## In-Zn-O in the amorphous phase (In:Zn at. ratio 2:1), O atom (bonded to 2 In and 2 Zn at 1.94 to 2.40 Å), defect-free, quenched sample 5
r²SCAN with semicore states results
remark: such values missed their lab check; a learned potential made the glass
¹⁷O quadrupole coupling C_Q (eQV_zz/h): -2.59 MHz

## a-InGaZnO$_{4}$ (low density, 4.75 g/cc), O atom (bonded to 2 In and 1 Ga; 2.55 Å from the defect) at an O vacancy holding one H (charge -1; as H on metal; the missing O was bonded to 3 In; nearest metals In at 1.7 Å, In at 1.7 Å, In at 2.2 Å, Zn at 3.1 Å and Zn at 3.3 Å)
HSE06 on r²SCAN geometries results
remark: such values missed their lab check; a learned potential made the glass; it may ionize in a larger cell; metals trap two of the electrons, and in HSE06 such forms are almost never as stable as charge +1
¹⁷O quadrupole coupling C_Q (eQV_zz/h): 4.33 MHz

## In-Zn-O in the amorphous phase (In:Zn at. ratio 1:2), O atom (bonded to 1 In and 3 Zn; 3.33 Å from the defect) at an O vacancy (charge 0; the missing O was bonded to 3 In and 2 Zn; nearest metals Zn at 1.6 Å, In at 1.9 Å, In at 2.4 Å, Zn at 2.4 Å and In at 2.7 Å)
r2SCAN meta-GGA results
remark: such values missed their lab check; a learned potential made the glass; includes a lasting rearrangement of the glass
¹⁷O quadrupole coupling C_Q (eQV_zz/h): -1.09 MHz
EFG asymmetry parameter η: 0.55

## a-InGaZnO (In:Ga:Zn = 2:1:2), O atom (bonded to 2 In, 1 Ga and 1 Zn; 3.48 Å from the defect) at an O vacancy holding one H (charge -1; as H on metal; the missing O was bonded to 3 In and 1 Zn; nearest metals In at 1.8 Å, In at 2.2 Å, Zn at 2.2 Å, In at 2.3 Å and Zn at 3.7 Å)
LAK on r²SCAN geometries results
remark: such values missed their lab check; a learned potential made the glass; it may ionize in a larger cell; metals trap two of the electrons, and in HSE06 such forms are almost never as stable as charge +1
¹⁷O quadrupole coupling C_Q (eQV_zz/h): -3.50 MHz

## amorphous In-Ga-Zn oxide (In:Ga:Zn = 2:3:1), O atom (bonded to 1 In and 2 Ga; 2.83 Å from the defect) at interstitial H (charge -1; as a hydroxyl; nearest metals Ga at 2.4 Å, Ga at 2.5 Å, In at 2.6 Å, Ga at 2.8 Å and In at 3.2 Å)
HSE06 on r²SCAN geometries results
remark: such values missed their lab check; a learned potential made the glass; the structure isn't a minimum in HSE06; metals trap two of the electrons, and in HSE06 such forms are almost never as stable as charge +1
¹⁷O quadrupole coupling C_Q (eQV_zz/h): 5.25 MHz

## In-Ga-O in the amorphous phase (In:Ga at. ratio 1:2), O atom (bonded to 3 Ga at 1.84 to 2.10 Å), defect-free, quenched sample 5
r²SCAN with semicore states results
remark: such values missed their lab check; a learned potential made the glass
¹⁷O quadrupole coupling C_Q (eQV_zz/h): 5.25 MHz

## In-Ga-O in the amorphous phase (In:Ga at. ratio 2:1), O atom (bonded to 3 In and 1 Ga; 3.78 Å from the defect) at an O vacancy holding one H (charge +1; as H on metal; the missing O was bonded to 2 In and 1 Ga; nearest metals Ga at 1.9 Å, In at 2.3 Å, In at 2.6 Å, In at 3.2 Å and In at 3.4 Å)
LAK on r²SCAN geometries results
remark: such values missed their lab check; a learned potential made the glass
¹⁷O quadrupole coupling C_Q (eQV_zz/h): -3.38 MHz

## In-Ga-O in the amorphous phase (In:Ga at. ratio 3:1), O atom (bonded to 2 In and 1 Ga; 2.99 Å from the defect) at interstitial H (charge -1; as H on metal; nearest metals In at 1.9 Å, In at 1.9 Å, In at 2.4 Å, In at 3.1 Å and In at 3.2 Å)
HSE06 on r²SCAN geometries results
remark: such values missed their lab check; a learned potential made the glass; usually not the lowest form at this charge
¹⁷O quadrupole coupling C_Q (eQV_zz/h): 5.97 MHz

## Ga-Zn-O in the amorphous phase (Ga:Zn at. ratio 1:2), O atom (bonded to 4 Zn; 3.95 Å from the defect) at interstitial H (charge -1; as a hydroxyl; nearest metals Ga at 2.3 Å, Zn at 2.4 Å, Ga at 2.6 Å, Ga at 2.7 Å and Zn at 2.8 Å)
LAK on r²SCAN geometries results
remark: such values missed their lab check; a learned potential made the glass; it may ionize in a larger cell; metals trap two of the electrons, and in HSE06 such forms are almost never as stable as charge +1
¹⁷O quadrupole coupling C_Q (eQV_zz/h): -1.65 MHz

## In-Ga-O in the amorphous phase (In:Ga at. ratio 1:5), O atom (bonded to 2 In and 1 Ga; to 2 In and 2 Ga without the defect; 2.38 Å from the defect) at an O vacancy holding one H (charge +1; as H on metal; the missing O was bonded to 3 Ga; nearest metals Ga at 2.0 Å, Ga at 2.1 Å, Ga at 2.2 Å, In at 3.5 Å and In at 3.7 Å)
r2SCAN meta-GGA results
remark: such values missed their lab check; a learned potential made the glass
¹⁷O quadrupole coupling C_Q (eQV_zz/h): -5.47 MHz
EFG asymmetry parameter η: 0.57

## Ga-Zn-O in the amorphous phase (Ga:Zn at. ratio 2:1), O atom (bonded to 2 Ga and 1 Zn; 3.16 Å from the defect) at an O vacancy (charge 0; the missing O was bonded to 2 Ga and 1 Zn; nearest metals Zn at 1.6 Å, Ga at 1.7 Å, Ga at 2.4 Å, Ga at 3.1 Å and Ga at 3.2 Å)
r2SCAN meta-GGA results
remark: such values missed their lab check; a learned potential made the glass
¹⁷O quadrupole coupling C_Q (eQV_zz/h): 5.11 MHz
EFG asymmetry parameter η: 0.62

## a-InGaZnO (In:Ga:Zn = 1:3:6), O atom (bonded to 4 Zn; 3.50 Å from the defect) at an O vacancy (charge +2; the missing O was bonded to 1 Ga and 2 Zn; nearest metals Zn at 1.8 Å, Ga at 2.4 Å, Zn at 2.5 Å, Zn at 2.7 Å and Ga at 2.8 Å)
r2SCAN meta-GGA results
remark: such values missed their lab check; a learned potential made the glass; includes a lasting rearrangement of the glass
¹⁷O quadrupole coupling C_Q (eQV_zz/h): -2.74 MHz
EFG asymmetry parameter η: 0.46

## amorphous Ga2O3, O atom (bonded to 3 Ga; 3.39 Å from the defect) at an O vacancy with one H 2.3 Å away (charge -1; as H on metal; the missing O was bonded to 3 Ga; the metals nearest to the vacant site are Ga at 1.0 Å, Ga at 1.7 Å, Ga at 3.0 Å, Ga at 3.5 Å and Ga at 3.6 Å)
HSE06 on r²SCAN geometries results
remark: such values missed their lab check; a learned potential made the glass; metals trap two of the electrons; includes a lasting rearrangement of the glass; the sign means little, as η is near 1
¹⁷O quadrupole coupling C_Q (eQV_zz/h): 6.15 MHz

## a-InGaZnO (In:Ga:Zn = 1:1:2), O atom (bonded to 1 In, 1 Ga and 2 Zn; 3.28 Å from the defect) at an O vacancy with one H 2.1 Å away (charge -1; as H on metal; the missing O was bonded to 1 Ga and 3 Zn; the metals nearest to the vacant site are Ga at 1.5 Å, Zn at 1.7 Å, Zn at 1.8 Å, Zn at 2.0 Å and Zn at 3.3 Å)
HSE06 on r²SCAN geometries results
remark: such values missed their lab check; a learned potential made the glass; it may ionize in a larger cell; metals trap two of the electrons, and in HSE06 such forms are almost never as stable as charge +1
¹⁷O quadrupole coupling C_Q (eQV_zz/h): 2.66 MHz

## a-InGaZnO (In:Ga:Zn = 4:1:1), O atom (bonded to 3 In; 3.76 Å from the defect) at an O vacancy holding one H (charge -1; as H on metal; the missing O was bonded to 2 In, 1 Ga and 1 Zn; nearest metals Zn at 2.0 Å, In at 2.2 Å, In at 2.3 Å, Ga at 2.5 Å and Ga at 3.3 Å)
r2SCAN meta-GGA results
remark: such values missed their lab check; a learned potential made the glass; it may ionize in a larger cell; metals trap two of the electrons, and in HSE06 such forms are almost never as stable as charge +1
¹⁷O quadrupole coupling C_Q (eQV_zz/h): 5.14 MHz
EFG asymmetry parameter η: 0.26

## Ga-Zn-O in the amorphous phase (Ga:Zn at. ratio 1:1), O atom (neighbours Ga at 1.83 Å (which has 4 O), Zn at 1.92 Å (3 O), Zn at 1.92 Å (4 O); 2.86 Å from the defect) at an O vacancy (charge 0; the missing O was bonded to 1 Ga and 2 Zn; nearest metals Ga at 1.5 Å, Zn at 1.6 Å, Zn at 1.7 Å, Zn at 3.5 Å and Zn at 3.6 Å)
HSE06 on r²SCAN geometries results
remark: such values missed their lab check; a learned potential made the glass
¹⁷O quadrupole coupling C_Q (eQV_zz/h): 5.61 MHz
EFG asymmetry parameter η: 0.74

## a-InGaZnO (In:Ga:Zn = 1:2:1), O atom (bonded to 1 Ga and 3 Zn; 2.48 Å from the defect) at an O vacancy with one H 3.9 Å away (charge -1; as H on metal; the missing O was bonded to 1 In and 2 Ga; the metals nearest to the vacant site are In at 1.4 Å, Ga at 1.7 Å, Zn at 2.2 Å, Ga at 2.8 Å and Zn at 3.6 Å)
LAK on r²SCAN geometries results
remark: such values missed their lab check; a learned potential made the glass; metals trap two of the electrons, and in HSE06 such forms are almost never as stable as charge +1; the sign means little, as η is near 1
¹⁷O quadrupole coupling C_Q (eQV_zz/h): 2.19 MHz

## amorphous In-Ga-Zn oxide (In:Ga:Zn = 3:2:1), O atom (bonded to 3 In and 1 Ga; 3.97 Å from the defect) at interstitial H (charge -1; as a hydroxyl; nearest metals In at 2.6 Å, Zn at 2.6 Å, In at 2.7 Å, Ga at 2.8 Å and Ga at 3.0 Å)
LAK on r²SCAN geometries results
remark: such values missed their lab check; a learned potential made the glass; it may ionize in a larger cell; metals trap two of the electrons, and in HSE06 such forms are almost never as stable as charge +1
¹⁷O quadrupole coupling C_Q (eQV_zz/h): 1.58 MHz

## a-InGaZnO (In:Ga:Zn = 3:1:2), O atom (of a hydroxyl; neighbours Ga at 1.90 Å (which has 4 O), Zn at 2.20 Å (4 O), In at 2.34 Å (6 O); H at 0.979 Å; 0.98 Å from the defect) at two interstitial H from a split H2 (charge 0; as one H on metal and a hydroxyl; the metals nearest to either H are Zn at 1.6 Å, Zn at 1.9 Å, Ga at 2.3 Å, Zn at 2.5 Å and In at 2.7 Å)
LAK on r²SCAN geometries results
remark: such values missed their lab check; a learned potential made the glass; includes a lasting rearrangement of the glass
¹⁷O quadrupole coupling C_Q (eQV_zz/h): -6.06 MHz
EFG asymmetry parameter η: 0.30

## amorphous In-Ga-Zn oxide (In:Ga:Zn = 4:2:3), O atom (neighbours Ga at 1.81 Å (which has 4 O), Zn at 1.91 Å (4 O), In at 2.24 Å (5 O); 3.52 Å from the defect) at an O vacancy holding one H (charge -1; as H on metal; the missing O was bonded to 2 In and 2 Zn; nearest metals In at 1.7 Å, In at 2.1 Å, Zn at 2.3 Å, Zn at 2.3 Å and In at 3.2 Å)
r2SCAN meta-GGA results
remark: such values missed their lab check; a learned potential made the glass; metals trap two of the electrons, and in HSE06 such forms are almost never as stable as charge +1
¹⁷O quadrupole coupling C_Q (eQV_zz/h): 5.19 MHz
EFG asymmetry parameter η: 0.08

## a-InGaZnO (In:Ga:Zn = 3:1:1), O atom (bonded to 1 In, 1 Ga and 1 Zn; 3.93 Å from the defect) at interstitial H (charge -1; as a hydroxyl; nearest metals Ga at 2.4 Å, Zn at 2.5 Å, In at 2.6 Å, In at 2.8 Å and In at 2.9 Å)
LAK on r²SCAN geometries results
remark: such values missed their lab check; a learned potential made the glass; it may ionize in a larger cell; metals trap two of the electrons, and in HSE06 such forms are almost never as stable as charge +1; includes a lasting rearrangement of the glass
¹⁷O quadrupole coupling C_Q (eQV_zz/h): -3.60 MHz

## In-Zn-O in the amorphous phase (In:Zn at. ratio 1:3), O atom (bonded to 4 Zn; 3.94 Å from the defect) at an O vacancy (charge +2; the missing O was bonded to 4 Zn; nearest metals Zn at 2.2 Å, Zn at 2.4 Å, Zn at 2.5 Å, Zn at 2.8 Å and Zn at 3.5 Å)
HSE06 on r²SCAN geometries results
remark: such values missed their lab check; a learned potential made the glass
¹⁷O quadrupole coupling C_Q (eQV_zz/h): -1.89 MHz

## Ga-Zn-O in the amorphous phase (Ga:Zn at. ratio 5:1), O atom (neighbours Ga at 1.84 Å (which has 4 O), Ga at 2.01 Å (4 O), Zn at 2.05 Å (5 O), Ga at 2.23 Å (5 O); 2.58 Å from the defect) at an O vacancy (charge +2; the missing O was bonded to 3 Ga; nearest metals Ga at 2.1 Å, Ga at 2.6 Å, Ga at 2.7 Å, Ga at 2.9 Å and Ga at 3.8 Å)
LAK on r²SCAN geometries results
remark: such values missed their lab check; a learned potential made the glass; includes a lasting rearrangement of the glass
¹⁷O quadrupole coupling C_Q (eQV_zz/h): 2.30 MHz
EFG asymmetry parameter η: 0.68

## In-Zn-O in the amorphous phase (In:Zn at. ratio 1:5), O atom (bonded to 1 In and 3 Zn at 1.93 to 2.13 Å), defect-free, quenched sample 5
r²SCAN with semicore states results
remark: such values missed their lab check; a learned potential made the glass
¹⁷O quadrupole coupling C_Q (eQV_zz/h): -0.78 MHz